unmodified palladium (111), ordered monolayer of the carboxylic acid C9H18O2 (R-COOH → RCOO* + ½ H2, R = octyl), Γ = 3.81 molecules nm⁻², 1/cell
functional: optB88-vdW on rev-vdW-DF2 geometries
remark: not checked against measurements; r2SCAN+rVV10's magnetism here may be an artefact
energy change per molecule on reaction of the gas with the uncoated surface (negative if energy is released): -1.29 eV

zinc-blende GaP (space group F-43m), O on P's site next to O on P's site, charge +2, C2v symmetry, local vibrational mode: the 2nd highest of 6 found about its light atoms, shared by the defect's O and O
functional: r²SCAN
harmonic isotopic frequency shift on replacing ¹⁶O with ¹⁸O at both O sites of the defect: -16.3 cm^-1